{"formula": "Sn₄Pb", "sg": "No. 87", "xc": "r²SCAN+rVV10", "remark": "doubtful: it includes the strain energy of another functional's geometry", "heat of formation [eV per atom]": 0.14}